Simulation summary

clean monoclinic HfO₂(001) substrate after NF₃ adsorption (coverage 0.95 per nm², reacted: split into N (on O) and 3 × F (on Hf), 3 F-N bonds opened) was studied in rev-vdW-DF2//r2SCAN+rVV10 (remark: not checked against measurements; the surface is metastable, as it has a lower form; other products may be lower), where its reactive adsorption energy E_ads vs. gas-phase adsorbate (more negative = stronger binding) equals -7.71 eV.
Within HSE06-D3//r2SCAN+rVV10, EtOH adsorbed on bare anatase TiO2(001) (coverage 0.78 per nm², reacted: split into C2H5O (on Ti) and H (on O), 1 O-H bond opened) (remark: the real surface's reconstruction is left out; the surface is metastable, as it has a lower form; other products may be lower) is found to have a reactive adsorption energy E_ads vs. gas-phase adsorbate (more negative = stronger binding) of -2.51 eV.
HCOOH on the (111) face of fluorinated bixbyite In₂O₃ with 3.4 bridging F/nm² (coverage 0.56 per nm², reacted: split into CHO2 (on In) and H (on O), 1 O-H bond opened) was studied in ωB97M-V//r2SCAN+rVV10 (remark: not checked against measurements; other products may be lower), where its reactive adsorption energy E_ads vs. gas-phase adsorbate (more negative = stronger binding) equals -1.95 eV.
Within r2SCAN+rVV10, SiH3(NMe2) adsorbed on bare diamond(100), with symmetric dimers (2×1) (coverage 0.99 per nm², reacted: split into SiH2 (on C), H (on C) and C2H6N (on C), 1 Si-H and 1 Si-N bonds opened) (remark: this method missed its lab check; other products may be lower) is found to have a reactive adsorption energy E_ads vs. gas-phase adsorbate (more negative = stronger binding) of -5.01 eV.
Within r2SCAN+rVV10, GaMe3 adsorbed on GaAs(110), with one OH on each top Ga and one H on each top As (coverage 0.74 per nm², reacted: split into GaC2H7O (with OH from the surface, unbound) and CH3 (on Ga), 1 Ga-C bond opened) (remark: not checked against measurements; the surface is metastable, as it has a lower form; other products may be lower) is found to have a reactive adsorption energy E_ads vs. gas-phase adsorbate (more negative = stronger binding) of -1.59 eV.
Within ωB97M-V//r2SCAN+rVV10, WF₆ on OH/H-terminated AlN(101̄0), one OH per top Al and one H per top N (coverage 1.08 per nm², reacted: WOF6 (with O from the surface, on Al)) (remark: not checked against measurements; the surface is metastable, as it has a lower form; other products may be lower) is found to have a reactive adsorption energy E_ads vs. gas-phase adsorbate (more negative = stronger binding) of -1.53 eV.
HBr adsorbed on bare GaSb(110) (coverage 0.63 per nm², reacted: split into Br (on Ga) and H (on Sb), 1 Br-H bond opened) was studied in r2SCAN+rVV10 (remark: this method missed its lab check; other products may be lower), where its reactive adsorption energy E_ads vs. gas-phase adsorbate (more negative = stronger binding) equals -1.08 eV.
Within r2SCAN+rVV10, atomic N adsorbed on β-Si3N4(0001) with 6.0 Si-H and 6.0 NH per nm² (coverage 0.67 per nm², reacted: NH (with H from the surface, on Si)) (remark: not checked against measurements; other products may be lower) is found to have a reactive adsorption energy E_ads vs. gas-phase adsorbate (more negative = stronger binding) of -3.95 eV.